Calculated properties

We ran DD-PBE0 on HSE06 geometries on the tantalum–scandium complex (Ta_Hf–Sc_Hf) in monoclinic HfO2 (charge -1, spin 1/2, about C1 symmetry, nucleus: Hf with 7 O at 2.04 to 2.24 Å, 3.42 Å from the atom with the most spin) (remark: hardly checked against measurements for such a metal; the isotropic part lacks core polarization) and found that its isotropic component of the ¹⁷⁷Hf hyperfine tensor is 20.6 MHz and its ¹⁷⁷Hf dipolar HFC A_dip (A∥ = A_iso + 2A_dip) is -0.38 MHz.